## zero-bias junction of FE Hf0.5Zr0.5O2(001) (Pca2_1) with Ta-terminated TaN(111) on both sides, 8 cation planes thick, ordered alloy, rock-salt TaN strained to fit the film, abrupt single-domain model, polarization counted from cubic fluorite, with 1/2 H added for each outermost cation at its top interface, polarized toward the top interface, planes counted from the interface that the polarization points away from
r2SCAN+rVV10 results
remark: not checked against measurements; an electrode reconstructed
out-of-plane polar cation-anion offset in cation plane 2: 0.27 Å
out-of-plane polar cation-anion offset in cation plane 3: 0.28 Å
out-of-plane polar cation-anion offset in cation plane 4: 0.28 Å
out-of-plane polar cation-anion offset in cation plane 5: 0.29 Å
out-of-plane polar cation-anion offset in cation plane 6: 0.29 Å
out-of-plane polar cation-anion offset in cation plane 7: 0.29 Å

## ferroelectric o-phase (Pca21) Hf0.5Zr0.5O2 (001) layer between two grounded Mo (110) contacts, 8 cation planes thick, ordered alloy, bcc Mo strained to fit the film, abrupt single-domain model, polarization counted from cubic fluorite, with Sr in place of all the outermost cations and 1 O removed for each outermost cation at its top interface, polarized away from the top interface, planes counted from the interface that the polarization points away from
r2SCAN+rVV10 results
remark: not checked against measurements
out-of-plane polar cation-anion offset in cation plane 2: 0.68 Å
out-of-plane polar cation-anion offset in cation plane 3: 0.25 Å
out-of-plane polar cation-anion offset in cation plane 4: 0.26 Å
out-of-plane polar cation-anion offset in cation plane 5: 0.26 Å
out-of-plane polar cation-anion offset in cation plane 6: 0.26 Å
out-of-plane polar cation-anion offset in cation plane 7: 0.25 Å

## ferroelectric o-phase (Pca21) ZrO2 (001) layer between two grounded Mo (110) contacts, 8 cation planes thick, bcc Mo strained to fit the film, abrupt single-domain model, polarization counted from cubic fluorite, with 1/2 H added for each outermost cation at its top interface, polarized away from the top interface, planes counted from the interface that the polarization points away from
r2SCAN+rVV10 results
remark: not checked against measurements
out-of-plane polar cation-anion offset in cation plane 2: 0.26 Å
out-of-plane polar cation-anion offset in cation plane 3: 0.28 Å
out-of-plane polar cation-anion offset in cation plane 4: 0.28 Å
out-of-plane polar cation-anion offset in cation plane 5: 0.28 Å
out-of-plane polar cation-anion offset in cation plane 6: 0.28 Å
out-of-plane polar cation-anion offset in cation plane 7: 0.28 Å